{"formula": "product complex of the gas-phase reaction CH3C(O)OH + Si(OH)3(Si(OH)3) → SiH(OH)3 + Si(OH)3(OC(O)(CH3))", "case": "singlet; second reactant: a molecular model of an oxygen vacancy, which is an Si-Si bond; surface modeled: silica", "xc": "r2SCAN-D4//ωB97X-D3(BJ)", "remark": "not checked against measurements", "298 K enthalpy referenced to the isolated reactants [kJ/mol]": -181.2}
{"formula": "reactant complex of the gas-phase oxidative addition Rh(hfac)(CO) + NH3 → RhH(hfac)(NH2)(CO)", "case": "singlet; hfac: hexafluoroacetylacetonate", "xc": "ωB97M-V//ωB97X-D3(BJ)", "remark": "not checked against measurements", "298 K enthalpy referenced to the isolated reactants [kJ/mol]": -172.0}
{"formula": "post-reactive complex for Ta(CH3)3Cl2 + AlH3 → TaH(CH3)2Cl2 + AlH2(CH3) (ligand exchange, gas phase)", "case": "2S+1 = 1", "xc": "r2SCAN-D4//ωB97X-D3(BJ)", "remark": "not checked against measurements", "298 K enthalpy referenced to the isolated reactants [kJ/mol]": -116.3}
{"formula": "an intermediate of the gas-phase ligand exchange RuOF4 + AlCl3 → RuOClF3 + AlCl2F", "case": "singlet, with both the old and the new bonds", "xc": "r2SCAN-D4//ωB97X-D3(BJ)", "remark": "not checked against measurements", "298 K enthalpy referenced to the isolated reactants [kJ/mol]": -122.9}
{"formula": "the product complex of the gas-phase ligand exchange Al(CH3CH(CH3)O)(CH3)2 + Zn(C2H5)2 → Al(C2H5)(CH3)2 + Zn(CH3CH(CH3)O)(C2H5)", "case": "singlet", "xc": "ωB97M-V//ωB97X-D3(BJ)", "remark": "not checked against measurements", "298 K enthalpy referenced to the isolated reactants [kJ/mol]": -89.4}
{"formula": "product complex for the gas-phase abstraction reaction MoF6 + H → MoF5 + HF", "case": "2S+1 = 2", "xc": "ωB97M-V//ωB97X-D3(BJ)", "remark": "not checked against measurements", "298 K enthalpy referenced to the isolated reactants [kJ/mol]": -254.5}
{"formula": "reactant adduct in the vapor-phase ligand-exchange step AlH(CH3)2 + AlI3 → Al(CH3)2I + AlHI2", "case": "2S+1 = 1", "xc": "ωB97M-V//ωB97X-D3(BJ)", "remark": "not checked against measurements", "298 K enthalpy referenced to the isolated reactants [kJ/mol]": -99.5}
{"formula": "reactant adduct in the vapor-phase ligand-exchange step ScBr3 + Al(CH3)2Cl → ScBr2Cl + Al(CH3)2Br", "case": "2S+1 = 1", "xc": "PBE0-D3(BJ)//ωB97X-D3(BJ)", "remark": "not checked against measurements", "298 K enthalpy referenced to the isolated reactants [kJ/mol]": -132.6}
{"formula": "post-reactive complex for ZnCl2 + AlI3 → ZnClI + AlClI2 (ligand exchange, gas phase)", "case": "2S+1 = 1", "xc": "PW6B95-D3(BJ)//ωB97X-D3(BJ)", "remark": "not checked against measurements", "298 K enthalpy referenced to the isolated reactants [kJ/mol]": -164.2}
{"formula": "reactant adduct in the vapor-phase ligand-exchange step MoF6 + Al(CH3)3 → Mo(CH3)F5 + Al(CH3)2F", "case": "2S+1 = 1", "xc": "PW6B95-D3(BJ)//ωB97X-D3(BJ)", "remark": "not checked against measurements", "298 K enthalpy referenced to the isolated reactants [kJ/mol]": -22.6}
{"formula": "reactant complex of the gas-phase reaction Al(CH3CH(CH3)O)(CH3)2 + SiF(OH)(OSiH3)2 → Al(OSiF(OSiH3)2)(CH3)2 + CH3CH(CH3)OH", "case": "singlet; second reactant: a molecular model of a silanol beside a fluoride; surface modeled: silica", "xc": "PBE0-D3(BJ)//ωB97X-D3(BJ)", "remark": "not checked against measurements", "298 K enthalpy referenced to the isolated reactants [kJ/mol]": -93.6}
{"formula": "the reactant complex of the gas-phase abstraction Rh(acac)(cod) + OH → Rh(cyclo[CH2CH2CHCHCH2CHCHCH])(acac) + H2O", "case": "doublet; acac: acetylacetonate, cod: 1,5-cyclooctadiene", "xc": "PBE0-D3(BJ)//ωB97X-D3(BJ)", "remark": "not checked against measurements", "298 K enthalpy referenced to the isolated reactants [kJ/mol]": -127.1}